r²SCAN+rVV10 predicts that BiAg<sub>3</sub>S<sub>3</sub> (P2/c, no. 13) has a mass density of 6.42 g/cc, a formation energy ΔE<sub>cp</sub> relative to the most competing phases of 51 meV per atom and an E<sub>coh</sub> of 3.22 eV/atom.
r²SCAN+U gives Ta<sub>2</sub>MnO<sub>5</sub>F<sub>2</sub> (I-4m2, no. 119) a largest local moment of 4.14 Bohr magnetons, a saturation magnetisation μ_0M_s of 0.00 T and an energy change from FM to the most stable non-FM ordering of -22 meV per magnetic atom.
r2SCAN predicts that LaNa<sub>2</sub>SiO<sub>4</sub>F (I4/mcm, no. 140) has a heat of formation of -3.11 eV/atom.
r2SCAN predicts that InAuNa<sub>2</sub> (Cmcm, no. 63) has a mass density of 6.00 g/cc, an E<sub>coh</sub> of 2.24 eV/atom and a total DOS at the Fermi energy of 0.372 per eV per atom.
r2SCAN predicts that NiLiI<sub>3</sub> (R3c, no. 161) has a heat of formation of -0.67 eV/atom.
r²SCAN+rVV10 gives Gd<sub>4</sub>Te<sub>7</sub> (P-4m2, no. 115) a mass density of 7.51 g/cc, a formation energy ΔE<sub>cp</sub> relative to the most competing phases of 22 meV per atom, an E<sub>coh</sub> of 4.64 eV/atom and a total DOS at the Fermi energy of 0.11 per eV per atom.
HSE06 gives α-uranium trioxide (P-3m1, no. 164) a total magnetic moment per atom of 0.00 Bohr magnetons per atom.
HSE06 predicts that Cs<sub>2</sub>CdI<sub>4</sub> (cesium tetraiodocadmate) (Cmc2<sub>1</sub>, no. 36) has a calculated bandgap energy of 4.05 eV.